Formula	Space group	Functional	Maximum spin magnetic moment on a single atom [μB]
tetragonal YCo₄Ge₆	I4̄2m	PBE	0.000
elpasolite Rb₂NaFeF₆	-	PBEsol	4.122